First-principles data

Ti2VN3 (C2/m, No. 12) by r²SCAN -> site magnetic moment (max.) 1.39 μ_B, net magnetization 0.00 T, Fermi-level spin polarization magnitude 0.00 %, energy change from FM to the most stable non-FM ordering -73 meV per magnetic atom
La11Al12O35(001) (Amm2, No. 38) by r²SCAN -> surface formation energy 1.62 J m⁻²
BaPbIn2Ge8N14 (Cm) by r²SCAN -> theoretical band gap 1.88 eV
Y4GaTe3(010) (Cmcm, No. 63) by r²SCAN (remark: on (010), next to Y) -> DFT-r2SCAN reaction barrier for NH3 dissociation from the adsorbed molecular precursor 1.98 eV, r2SCAN activation energy for NH3 dissociation from the gas phase 1.15 eV, E_TS for NH3 dissociation in r2SCAN 1.15 eV
PbCu4Au3O12 (Im-3) by r²SCAN -> atomic volume 10.5 A^3/atom
Co3SiN4 (Pmn21), (230) surface by r²SCAN -> electron work function 5.06 eV
Ba12Ru2O15 (C2/m, No. 12) by r²SCAN -> B_0 87 GPa
Heusler Pd2MnIn by r²SCAN -> site magnetic moment (max.) 4.22 μ_B, net magnetization 0.80 T, Fermi-level spin polarization magnitude 18 %; vs measured: ordered moment = 4.3 μB (cubic, for Mn, 4.2 K)